Simulation summary

| Compound | Symmetry | Case | Functional | Remark | Result |
|---|---|---|---|---|---|
| amorphous In-Ga-Zn oxide (In:Ga:Zn = 1:3:6) | - | O atom (bonded to 1 Ga and 3 Zn; 2.83 Å from the defect) at interstitial H (charge -1; as H on metal; nearest metals Zn at 1.6 Å, Zn at 1.6 Å, In at 2.7 Å, Zn at 3.1 Å and Zn at 3.2 Å) | HSE06 on r2SCAN geometries | such values missed their lab check; a learned potential made the glass; usually not the lowest form at this charge; includes a lasting rearrangement of the glass | ¹⁷O quadrupolar coupling constant C_Q -0.79 MHz |
| GB diffusion of Ge in the Σ5 (310)[001] symmetric tilt GB of fcc Au | - | - | PBEsol | the same calculation in r2SCAN missed its lab check | Em of the substitutional Ge–Au vacancy pair along [001] 0.53 eV; Em of the substitutional Ge–Au vacancy pair along [13̄0] 0.53 eV |
| gas-phase reaction BH2(OEt) → BH2 + OEt | - | - | PBE0-D3(BJ) | - | B-O internuclear distance to the outgoing ligand in the undissociated reactant 1.338 angstrom; Σ(Wiberg-Mayer bond orders) to the leaving ligand 1.31; relaxed force constant (1/compliance constant) of the scissile bond 709 N/m; Bader charge of the leaving ligand in the reactant -0.77 e; vertical electronic dissociation energy (unrelaxed fragments) 604 kJ mol⁻¹ |
| gaseous SiH2Et | - | name: ethyldihydridosilicon | ωB97M-V//ωB97X-D3(BJ) | - | adiabatic EA 1.27 eV |
| amorphous InGaZnO4 of low density (5.53 g/cm³) | - | Zn atom (bonded to 5 O; 2.32 Å from the defect) at an O vacancy (charge +2; the missing O was bonded to 3 Ga and 1 Zn; nearest metals Ga at 2.1 Å, Zn at 2.3 Å, Ga at 2.4 Å, Ga at 2.4 Å and Ga at 3.1 Å) | r2SCAN | such values missed their lab check; a learned potential made the glass; the sign means little, as η is near 1 | ⁶⁷Zn NQCC (C_Q) 27.0 MHz; quadrupolar asymmetry parameter ηQ 0.93 |
| Cl⁻ + IrCl₂(OH)⁺ ion-pair channel of gas-phase IrCl₃(OH) under electron impact | - | - | B2GP-PLYP-D3(BJ)//ωB97X-D3(BJ) | not checked against measurements | minimum energy thermochemically required for the reaction at 0 K 7.82 eV |
| wurtzite ZnO | P63mc | N on O's site next to interstitial H, charge 0, atom: Zn with 3 O at 1.98 to 1.99 Å and 1 N at 2.02 Å, 2.0 Å from the defect | r2SCAN ΔSCF | such values missed their lab check, which had only other elements | binding-energy shift of the Zn 2p photoemission peak from its position in the defect-free material 0.24 eV; Zn 2p initial-state CLS vs. defect-free bulk 0.25 eV; ΔEB(Zn 2p) due to final-state effects (vs. the pristine host) -0.01 eV |
| m-hafnium oxide | - | N(O)-V(O) complex, charge 0, spin 1/2, on the O site with 4 Hf at a mean 2.20 Å and the O site with 3 Hf at a mean 2.08 Å, about C1 symmetry, nucleus: Hf with 7 O at 2.05 to 2.25 Å, 3.37 Å from the atom with the most spin | HSE06 | hardly checked against measurements for such a metal; the orbital term is left out, and may be large; the isotropic part lacks core polarization | isotropic hyperfine coupling constant of ¹⁷⁷Hf 17.2 MHz; axial hyperfine constant b of hafnium-177 with A∥ = a + 2b 0.43 MHz |
| H2S adsorbed on Cu(100), with half a layer of Cl in fourfold hollows (c(2×2)) | - | coverage 0.99 × 10¹⁴ cm⁻², molecular state | rev-vdW-DF2 | not checked against measurements | adsorption energy (negative if bound) -0.15 eV |
| AlMe2Cl adsorbed on fluorinated anatase TiO2(001), with 4.7 terminal F per nm² | - | coverage 0.78 per nm², intact | r2SCAN+rVV10 | the real surface's reconstruction is left out | d_min(Cl_ads-Ti_surf) 2.40 angstrom; d_min(Al_ads-F_surf) 1.80 angstrom; largest Δd(Al-Cl) on adsorption 0.233 angstrom |
| W(110) with 0.9 F per nm² on its terrace | - | etch step *WO2 + *F → WO2F(g) (the W is an adatom, and takes F from the terrace), 1.13 nm² cell | RPBE//r2SCAN+rVV10 | not checked against measurements; a higher saddle may lie on the way; the open-shell product is less sure | overall barrier height with desorption, max(Ej − Ei) for state j after state i 3.85 eV |
| gas-phase ion-pair formation e⁻ + MoCl4(OEt) → MoCl3(OEt)⁺ + Cl⁻ + e⁻ | - | - | B2GP-PLYP-D3(BJ)//ωB97X-D3(BJ) | not checked against measurements | minimum energy thermochemically required for the reaction at 0 K 6.77 eV |